Simulation summary

DD-RSH-CAM predicts that vanadium replacing gallium in indium gallium zinc oxide (ZnInGaO4) [R3m] (remark: this method missed its lab check on levels) has a zero phonon line (hole capture at charge 0) of 2.82 eV, a relaxation energy (hole capture at charge 0) of 1.28 eV, a mean phonon energy (hole capture at charge 0) of 76 meV, a lower bound on the Huang Rhys factor (hole capture at charge 0) of 16.8, a classical barrier to nonradiative capture (hole capture at charge 0) of 0.46 eV and an emission peak if radiative (hole capture at charge 0) of 1.54 eV.
HSE06 gives arsenic replacing oxygen in B4 zinc oxide (remark: not checked against measurements) a zero phonon line (hole capture at charge -1) of 1.92 eV, a relaxation energy (hole capture at charge -1) of 0.59 eV, a mean phonon energy (hole capture at charge -1) of 51 meV, a lower bound on the Huang Rhys factor (hole capture at charge -1) of 11.5, a classical barrier to nonradiative capture (hole capture at charge -1) of 0.74 eV and an emission peak if radiative (hole capture at charge -1) of 1.33 eV.
DD-RSH-CAM gives gold replacing carbon in 3C-silicon carbide [F-43m] a zero phonon line (hole capture at charge +2) of 1.42 eV, a relaxation energy (hole capture at charge +2) of 0.27 eV, a mean phonon energy (hole capture at charge +2) of 73 meV, a classical barrier to nonradiative capture (hole capture at charge +2) of 1.27 eV, an emission peak if radiative (hole capture at charge +2) of 1.16 eV and an emission width at 300 K (hole capture at charge +2) of 0.35 eV.
DD-RSH-CAM gives carbon replacing oxygen in corundum (aluminum oxide) a zero phonon line (hole capture at charge -1) of 5.10 eV, a relaxation energy (hole capture at charge -1) of 1.40 eV, a mean phonon energy (hole capture at charge -1) of 84 meV, a lower bound on the Huang Rhys factor (hole capture at charge -1) of 16.6, a classical barrier to nonradiative capture (hole capture at charge -1) of 2.45 eV and an emission peak if radiative (hole capture at charge -1) of 3.70 eV.
DD-RSH-CAM gives an aluminum interstitial in zinc-blende indium phosphide [F-43m] (remark: a lower state may be missing; this method missed its lab check on levels) a zero phonon line (hole capture at charge +2) of 0.81 eV, a relaxation energy (hole capture at charge +2) of 0.18 eV, a mean phonon energy (hole capture at charge +2) of 28 meV, a lower bound on the Huang Rhys factor (hole capture at charge +2) of 6.5, a classical barrier to nonradiative capture (hole capture at charge +2) of 0.55 eV and an emission peak if radiative (hole capture at charge +2) of 0.63 eV.
DD-RSH-CAM gives tantalum replacing silicon in β-silicon nitride (remark: this method missed its lab check on levels) a zero phonon line (hole capture at charge 0) of 3.66 eV, a relaxation energy (hole capture at charge 0) of 0.76 eV, a mean phonon energy (hole capture at charge 0) of 107 meV, a lower bound on the Huang Rhys factor (hole capture at charge 0) of 7.1, a classical barrier to nonradiative capture (hole capture at charge 0) of 2.77 eV and an emission peak if radiative (hole capture at charge 0) of 2.90 eV.
r²SCAN with HSE06 band edges predicts that lithium replacing zirconium in monoclinic zirconium dioxide [P2_1/c] (remark: a charge may not be stable) has a zero phonon line (electron capture at charge 0) of 3.74 eV, a relaxation energy (electron capture at charge 0) of 1.28 eV, a mean phonon energy (electron capture at charge 0) of 80 meV, a lower bound on the Huang Rhys factor (electron capture at charge 0) of 16.0, a classical barrier to nonradiative capture (electron capture at charge 0) of 1.17 eV and an emission width at 300 K (electron capture at charge 0) of 0.79 eV.
r²SCAN with HSE06 band edges gives interstitial Mg in Si2CN4 [Aea2] (remark: a lower state may be missing; the carriers may be the host's own) a zero phonon line (hole capture at charge +1) of 3.03 eV, a relaxation energy (hole capture at charge +1) of 2.12 eV, a mean phonon energy (hole capture at charge +1) of 98 meV, a lower bound on the Huang Rhys factor (hole capture at charge +1) of 21.5 and a classical barrier to nonradiative capture (hole capture at charge +1) of 0.10 eV.
DD-RSH-CAM predicts that nitrogen replacing oxygen in ordered Hf0.5Zr0.5O2 [Cmmm] (Wyckoff site 4g with 1 Hf and 2 Zr neighbors at an average distance of 2.10 Å) (remark: this method missed its lab check on levels) has a zero phonon line (electron capture at charge 0) of 3.69 eV, a relaxation energy (electron capture at charge 0) of 1.40 eV, a mean phonon energy (electron capture at charge 0) of 55 meV, a lower bound on the Huang Rhys factor (electron capture at charge 0) of 25.5, a classical barrier to nonradiative capture (electron capture at charge 0) of 0.93 eV and an emission peak if radiative (electron capture at charge 0) of 2.29 eV.
DD-RSH-CAM gives vanadium replacing aluminum in wurtzite aluminum nitride [P6_3mc] (remark: this method missed its lab check on levels) a zero phonon line (electron capture at charge +1) of 4.01 eV, a relaxation energy (electron capture at charge +1) of 0.95 eV, a mean phonon energy (electron capture at charge +1) of 97 meV, a lower bound on the Huang Rhys factor (electron capture at charge +1) of 9.7, a classical barrier to nonradiative capture (electron capture at charge +1) of 2.47 eV and an emission peak if radiative (electron capture at charge +1) of 3.06 eV.
r²SCAN+rVV10 with HSE06 band edges predicts that Co on Mo's site in 2H-MoS2 [P63/mmc] (remark: this method missed its lab check on levels) has a zero phonon line (electron capture at charge 0) of 0.80 eV, a relaxation energy (electron capture at charge 0) of 0.11 eV, a mean phonon energy (electron capture at charge 0) of 27 meV, a lower bound on the Huang Rhys factor (electron capture at charge 0) of 4.0, a classical barrier to nonradiative capture (electron capture at charge 0) of 1.09 eV and an emission width at 300 K (electron capture at charge 0) of 0.18 eV.
r²SCAN with HSE06 band edges predicts that a titanium interstitial in tetragonal hafnia (remark: a lower state may be missing; a charge may not be stable) has a zero phonon line (hole capture at charge +3) of 3.48 eV, a relaxation energy (hole capture at charge +3) of 1.21 eV, a mean phonon energy (hole capture at charge +3) of 60 meV, a classical barrier to nonradiative capture (hole capture at charge +3) of 1.06 eV and an emission width at 300 K (hole capture at charge +3) of 0.70 eV.